DFT results

argutite (germanium dioxide), oxygen divacancy (Vac_O–Vac_O), charge +1, spin 1/2, about C2h symmetry, nucleus: Ge with 4 O at 1.86 to 1.97 Å, with the most spin, mean of 2 alike | DD-PBE0 on HSE06 geometries (remark: the isotropic part lacks core polarization) | isotropic ⁷³Ge hyperfine coupling a -587 MHz | axial ⁷³Ge hyperfine coupling b (A∥ = a + 2b) -7.55 MHz
diamond-cubic germanium in Fd-3m, substitutional Cu (Cu_Ge), at the measured lattice, charge -2, spin 1/2, about Cs symmetry, nucleus: Ge with 4 Ge at 2.45 to 2.47 Å, 5.95 Å from the atom with the most spin, mean of 2 alike | r2SCAN on HSE06 geometries (remark: probably depends on the cell's size; sensitive to the k-mesh; the isotropic part lacks core polarization) | isotropic ⁷³Ge hyperfine coupling a -13.2 MHz | axial ⁷³Ge hyperfine coupling b (A∥ = a + 2b) -2.20 MHz